Calculated properties

compound  space group  system  functional  result
tetragonal CaCoSi  P4/nmm  -  r2SCAN+rVV10  density of states within about 0.4 eV of the Fermi level 0.533 states/eV per atom
monoclinic Ge5Si  P2/m  carbon substitutional on silicon, 1 of 8 replaced  DD-r2SCANH  calculated widest gap near the Fermi level 0.734 eV; calculated gap between filled and empty levels 0.734 eV
V6Cr5In  Immm  -  r2SCAN+rVV10  volume 12.9 Å³/atom
Sr5Ga2  C2/c  -  DFT-HSE06  calculated band gap 0.00 eV